Crystal, Symmetry, System, Functional, Remark, Surface formation energy [J m⁻²]
(11-20)-oriented Hf4Sb2AsP surface, "P-3m1, No. 164", 7.6 Å film, PBEsol, -, 1.66
Sc4Au2AgGa, R-3m, "(11-20) surface, 7.1 Å film", HSE06, doubtful: it includes the strain energy of another functional's geometry, 1.21
(110)-oriented PtIrSi surface, "F-43m, No. 216", 11.9 Å film, vdW-DF, doubtful: it includes the strain energy of another functional's geometry, 1.82
(100)-oriented Sc3CAs surface, "Cmcm, No. 63", 3.5 Å film, vdW-DF2, doubtful: it includes the strain energy of another functional's geometry, 1.27
(001)-oriented Mo5W6Nb surface, "Immm, No. 71", 6.7 Å film, HSE06, doubtful: it includes the strain energy of another functional's geometry, 3.67
Ca2GaSi, Amm2, "(010) surface, 6.6 Å film", r2SCAN, -, 1.06
(001)-oriented AlHf8 surface, "I4/mmm, No. 139", 8.5 Å film, PET-OMat-S (machine-learned potential), -, 1.55
WMoC, P-3m1, "(10-10) surface, 10.5 Å film", r2SCAN+SOC, -, 3.15
NbW4, C2/m, "(100) surface, 6.5 Å film", HSE03, doubtful: it includes the strain energy of another functional's geometry, 4.00
Sc3Au2Ga4, C2/m, "(001) surface, 7.3 Å film", rev-vdW-DF2, doubtful: it includes the strain energy of another functional's geometry, 1.22
(100)-oriented Al5P2Sb3 surface, "Imm2, No. 44", 4.2 Å film, MACE-MPA-0 (machine-learned potential), -, 0.49
(11-20)-oriented ZrHfN surface, "P3m1, No. 156", 4.8 Å film, PET-OMat-S (machine-learned potential), -, 1.91
Hg2Zn3Se2Te3, R3m, "(11-20) surface, 8.6 Å film", BEEF-vdW, doubtful: it includes the strain energy of another functional's geometry, 0.22
(110)-oriented InLa3Mg2 surface, "P4/mmm, No. 123", 5.5 Å film, HISS, doubtful: it includes the strain energy of another functional's geometry, 0.86
La2Ni2Ga, P4/mbm, "(100) surface, 3.6 Å film", mBEEF, doubtful: it includes the strain energy of another functional's geometry, 0.93
(11-20)-oriented Cu2NiSr surface, "R3m, No. 160", 6.2 Å film, PBEsol, -, 1.25